Within LDA, ZnGaAlSe4 in I-4 is found to have a mean electron effective mass of 0.15 m_e.
Ga6AlN7 in C2/m (under biaxial strain of -0.5% in the (100) plane) was studied in r²SCAN (remark: doubtful), where its mean electron effective mass equals 0.27 m_e.
ordered WSe1.75S0.25 in Cm (+1.5% shear, axes [001] and [010]) was studied in GFN1-xTB (tight binding) (remark: doubtful), where its mean electron effective mass equals 0.63 m_e.
Within TASK, Al2NP in P-6m2 is found to have a mean electron effective mass of 0.23 m_e.
Within r²SCAN, ZrGeSiO6 in P2 (under 5 GPa) is found to have a mean electron effective mass of 0.62 m_e.
Within PBE+D3(BJ), 14H-SiC in P3m1 is found to have a mean electron effective mass of 0.46 m_e. Experimentally, SiC (α, P63mc) has an electron mass of 0.6 m_e (averaged effective mass).
Within r²SCAN, Cd2MgSe3 in P3m1 is found to have a mean electron effective mass of 0.14 m_e.
ordered In1.5Al0.5O3 in R3 was studied in PBE, where its mean electron effective mass equals 0.18 m_e.
Within LDA, AlB5P6 in P-6m2 is found to have a mean electron effective mass of 0.40 m_e.
Within PBEsol, Mg4GeSiO8 in P3m1 is found to have a mean electron effective mass of 0.41 m_e.
CsNaGeAs2 in Ima2 was studied in PBE, where its mean electron effective mass equals 0.19 m_e.
CsLaZr2O6 in Amm2 (-1% uniaxial strain along [010]) was studied in r²SCAN, where its mean electron effective mass equals 0.68 m_e.